crystal & symmetry & system & theory & remark & result \\
\hline
amorphous In-Zn-O with In:Zn = 1:2 & - & O atom (bonded to 2 In and 2 Zn; 2.94 Å from the defect) at an O vacancy holding two H (charge +2; as one H on metal and a hydroxyl; the missing O was bonded to 2 In and 2 Zn; nearest metals Zn at 1.9 Å, In at 2.0 Å, In at 2.3 Å, Zn at 3.0 Å and Zn at 3.5 Å) & DFT-r2SCAN & not checked against measurements; a learned potential made the glass; without the cell's charged background, about 0.2 eV higher per unit of positive charge; with the core hole its sign may differ & initial-state O 1s binding-energy shift (relative to its element's mean in the defect-free film) 0.17 eV; initial-state O 1s binding-energy shift (relative to the same atom without the defect) 0.01 eV \\
EtSH adsorbed on Si(100)-(2×1), with one F on each dimer atom & - & coverage 0.85 per nm², intact & ωB97M-V//r²SCAN+rVV10 & not checked against measurements & adsorption energy (negative if bound) -0.46 eV \\
O vacancy in the vicinity of the a-InGaZn$_4$O$_7$/a-Al$_2$O$_3$ interface & - & 2.6 Å into the amorphous InGaZn4O7 from interface 2, at a site bonded to 3 In & HISS & one site in one model; a metastable level in HSE06; the glass itself may hold the carrier; not converged with the cell's size; a lower structure may be missing; the same calculation in HSE06 missed its lab check & transition level above valence band of amorphous InGaZn4O7 (+2/+1) 3.12 eV \\
gas-phase dissociation AgCl(CNMe) → AgCl + CNMe & - & CNMe: methyl isocyanide & CCSD(T)//ωB97X-D3(BJ) & not checked against measurements & bond dissociation energy at 0 K 1.71 eV \\
Al(N(CH$_3$)$_2$)F* on Al-terminated RuAl(100) & - & - & rev-vdW-DF2 & - & Al-F bond length within the adsorbate 1.89 Å \\
Pca2₁ Hf$_{0.5}$Zr$_{0.5}$O$_2$ with 6.25% Y on cation sites, compensated by vacancies on 1.56% of O sites & - & (111) film at -1% biaxial strain, one quasi-random Hf15Zr15Y2O63 cell, uniform polarization reversal with the polar and spacer layers swapping roles & HSE06 on r²SCAN+rVV10 geometries & - & calculated band gap (at the transition state) 5.20 eV \\
α-cristobalite SiO2(101) with 4.9 Si-CH3 per nm² & - & surface Si atom (bonded to 4 O; 2.8 Å below the surface's top heavy atom; one of 4 alike) & PBEsol ΔSCF on r²SCAN+rVV10 geometries & its lab check passed, but had no case like this & core-level Si 2p3/2 binding energy (from the vacuum level, calibrated to one measured line) 107.27 eV \\
gas-phase reaction TaCl4(NHiPr) → TaCl4 + NHiPr & - & - & a collision-limit estimate on ωB97M-V//PBE0-D3(BJ) & not checked against measurements & log10 of an upper bound on the high-pressure rate constant in s⁻¹ (200 °C) -16.4; log10 of an upper bound on the high-pressure rate constant in s⁻¹ (300 °C) -10.0; log10 of an upper bound on the high-pressure rate constant in s⁻¹ (400 °C) -5.6 \\
gas-phase dissociative ionization e⁻ + AlH2(NEtMe) → AlH(NEtMe)⁺ + H + 2 e⁻ & - & - & PBE0-D3(BJ)//ωB97X-D3(BJ) & not checked against measurements & thermochemical threshold energy at 0 K 9.70 eV \\
amorphous In-Ga-O with In:Ga = 1:1 & - & O atom (bonded to 3 In and 1 Ga at 2.11 to 2.22 Å), defect-free, quenched sample 2 & r²SCAN with semicore states & such values missed their lab check; a learned potential made the glass & quadrupole coupling C_Q of ¹⁷O 3.67 MHz \\
O$_2$* dissociation to 2 O* on Cp/Rh(111) at 1.3 Cp/nm² & - & 1.57 nm² cell & harmonic transition-state theory on RPBE//rev-vdW-DF2 & - & log10 of the forward rate constant in s⁻¹ (200 °C) 11.7; log10 of the forward rate constant in s⁻¹ (300 °C) 11.9; log10 of the forward rate constant in s⁻¹ (400 °C) 12.1; log10 of the backward rate constant in s⁻¹ (300 °C, per site at unit coverages) -8.8 \\
amorphous Ga-Zn-O with Ga:Zn = 2:1 & - & Ga atom (bonded to 4 O at 1.78 to 1.88 Å), defect-free, quenched sample 1 & HSE06 on r²SCAN geometries & such values missed their lab check; a learned potential made the glass & quadrupole coupling C_Q of ⁷¹Ga -19.2 MHz \\
bare AlN(10$\bar{1}$0) & - & reaction Si (adatom) + Al (top layer) → Si (top layer) + Al (adatom) (an adatom's exchange into the top layer), 1.23 nm² cell & transition-state theory on HSE06-D3(BJ)//r²SCAN+rVV10 & not checked against measurements & log10 of the rate constant of crossing the barrier in s⁻¹ (1100 °C) 6.6; log10 of the rate constant of crossing the barrier in s⁻¹ (1350 °C) 7.5; log10 of the rate constant of crossing the barrier in s⁻¹ (1600 °C) 8.2 \\
baddeleyite-type hafnium oxide & - & interstitial Hf, in its lowest form at each charge & DFT-HSE06 & a doubtful state; not checked against measurements & transition level above valence band (+4/+3) 3.26 eV; pressure coefficient of the transition level's height above the valence band (+4/+3) -15 meV/GPa; pressure coefficient of the transition level's depth below the conduction band (+4/+3) 16 meV/GPa \\
amorphous phase of InGaZnO$_4$ (270 K/ps quench) & - & O atom (bonded to 2 Ga and 1 Zn; 2.58 Å from the defect) at an O vacancy holding one H (charge -1; as H on metal; the missing O was bonded to 2 In and 1 Ga; nearest metals Ga at 1.6 Å, In at 2.1 Å, In at 2.7 Å, Ga at 3.5 Å and Ga at 3.6 Å) & HSE06 on r²SCAN geometries & such values missed their lab check; a learned potential made the glass; it may ionize in a larger cell; metals trap two of the electrons, and in HSE06 such forms are almost never as stable as charge +1 & quadrupole coupling C_Q of ¹⁷O 5.73 MHz \\
aqueous cleavage of the Si-O bond of Si(OH)2-O in the ring Si(OH)2O(Si(OH)2O) (a cluster model of strained SiO2) by HF2⁻ & - & 3 further explicit waters, etchant at 1 mol/L, associative path & B3LYP-D4/C-PCM & this method missed its lab check & Gibbs energy rise at 25 °C (between the two points that set ωB97M-V's barrier) 29.0 kJ/mol \\
gas-phase dissociation Ni(EtCp)H⁺ → Ni(EtCp) + H⁺ & - & - & ωB97M-V//ωB97X-D3(BJ) & not checked against measurements & dissociation energy at 0 K 8.69 eV \\
reaction Al(CH3)2(Cp)* → Al(CH3)(Cp)* + CH3* on Al-terminated Al3Ta(110) & - & - & r²SCAN+rVV10//rev-vdW-DF2 & the same calculation in rev-vdW-DF2 missed its lab check; only an estimate, as no saddle converged & activation barrier from the adsorbed reactant 0.61 eV; energy of the transition state relative to the gas-phase reactant -1.07 eV \\
AlN(0001), with three F for every four top Al atoms & - & etch step *AlF2 + HCl(g) → *AlF2-Cl + H (on 1 N) (HCl splitting its H-Cl bond), 1.00 nm² cell & HSE06-D3(BJ)//r²SCAN+rVV10 & not checked against measurements; the polar slab has an unscreened field & adsorption energy before reaction (negative if bound) -1.32 eV \\
bilayer of GaSe-type In2SSe (Se-In-In-S from the bottom) on InSe in AbbA BaaB stacking & - & sites lettered from the bottom, anions in capitals, strained to a common lattice & rev-vdW-DF2 & not checked against measurements & electrostatic potential step (vacuum above minus below) -231.0 mV; interlayer shear mode of rigid layers 11.9 cm-1; interlayer breathing mode of rigid layers 24.6 cm-1 \\
the gas-phase dissociation InH3(C2H4) → InH2(C2H4) + H & - & - & B2GP-PLYP-D3(BJ)//ωB97X-D3(BJ) & not checked against measurements & bond dissociation energy at 0 K 2.92 eV \\
SnO$_2$ (tetragonal, P42/mnm) with 4.17% Nb occupancy of the Sn site (1.1×10²¹ cm⁻³) & - & periodic array of neutral dopants, at the undoped r2SCAN lattice, no spin-orbit coupling & DFT-r2SCAN & the same calculation in HSE06 missed its lab check; dopant states pin the Fermi level, so the carrier count is an estimate & calculated change in the band gap on doping (between the host-like band edges) 0.162 eV \\
the gas-phase dissociation SnO(OH) → Sn(OH) + O & - & - & PBE0-D3(BJ)//ωB97X-D3(BJ) & not checked against measurements & bond dissociation energy at 0 K 3.50 eV \\
CH4 adsorbed on Si-terminated HfSi(210) (axes b < c < a) & - & - & rev-vdW-DF2 & this method missed its lab check on binding energies & harmonic free energy of adsorption at 10 Pa (200 °C) 0.67 eV; harmonic free energy of adsorption at 10 Pa (300 °C) 0.86 eV; harmonic free energy of adsorption at 10 Pa (400 °C) 1.05 eV \\
H$_2$* + Cl* → HCl* + H* on the Ni-terminated δ-Ni$_2$Si(100) surface (b < a < c) & - & - & optB88-vdW//rev-vdW-DF2 & the same calculation in rev-vdW-DF2 missed its lab check; only an estimate, as no saddle converged & activation barrier from the separately adsorbed reactants 1.16 eV \\
gas-phase reaction Rh(C2H4)2(acac) → Rh(C2H4)2 + acac & - & acac: acetylacetonate & a collision-limit estimate on ωB97M(2)//PBE0-D3(BJ) with Lindemann falloff & not checked against measurements & log10 of an upper bound on the rate constant in s⁻¹ (300 °C, in 100 Pa of N2) -14.1 \\
a-In–Ga–Zn–O with cation ratio In:Ga:Zn = 2:3:1 & - & In atom (bonded to 5 O and 1 H; to 6 O without the defect; 2.19 Å from the defect) at an O vacancy holding one H (charge +1; as H on metal; the missing O was bonded to 1 In and 2 Ga; nearest metals Ga at 1.8 Å, In at 2.2 Å, Ga at 2.9 Å, Ga at 3.4 Å and Ga at 3.6 Å) & DFT-r2SCAN & not checked against measurements; a learned potential made the glass; includes a lasting rearrangement of the glass; without the cell's charged background, about 0.2 eV higher per unit of positive charge; with the core hole its sign may differ & initial-state In 1s binding-energy shift (relative to its element's mean in the defect-free film) -0.09 eV; initial-state In 1s binding-energy shift (relative to the same atom without the defect) 0.23 eV \\
pristine tetragonal SrTiO$_3$(001) with TiO$_2$ termination & - & etch step CH3F(g) → CH3 (on 1 O) + F (on 1 Ti) (CH3F breaking its C-F bond), 1.21 nm² cell & ωB97M-V//r²SCAN+rVV10 & not checked against measurements & activation barrier (from the adsorbed state) 1.92 eV; transition-state energy (relative to the separated reactants) 1.21 eV; reverse barrier 3.05 eV \\
freestanding 1T-SnS$_2$ monolayer with one N adatom & - & - & r²SCAN+rVV10 & a further charge may be stable & most stable charge with Fermi level in mid gap 0.00 e \\
WSi2 & I4/mmm & In migration by the interstitial mechanism & DFT-r2SCAN & - & Bader charge of In (at the transition state) -0.62 e; magnetic moment of In (at the transition state) 0.0 μB; relaxation volume (at the transition state) 32.1 Å³; shortest In-Si distance (at the transition state) 2.33 Å; shortest In-W distance (at the transition state) 2.62 Å \\
the reaction SiBrCH3* → SiCH3* + Br* on Si-terminated NbSi2(10-12) & - & - & harmonic transition-state theory on RPBE//rev-vdW-DF2 & the saddle has no imaginary mode on a rigid slab; the surface itself rearranges & log10 of the forward rate constant in s⁻¹ (200 °C) 10.0; log10 of the forward rate constant in s⁻¹ (300 °C) 10.4; log10 of the forward rate constant in s⁻¹ (400 °C) 10.7; log10 of the backward rate constant in s⁻¹ (300 °C, per site at unit coverages) 3.2 \\
single N-for-O substitution in an amorphous oxide with cation composition In:Ga:Zn = 3:1:2 & - & at an O site originally bonded to Ga at 1.80 Å, In at 2.07 Å, In at 2.24 Å & DFT-r2SCAN & a learned potential made the glass; not checked against measurements, and a related check on crystals missed; one site in one model & transition level above valence band (+1/-1) 1.00 eV \\